{"compound": "BaAgRu₂O₈", "space_group": "C2/m", "method": "DFT (r2SCAN)", "site-projected magnetic moment of Ru [μ_B]": 0.60}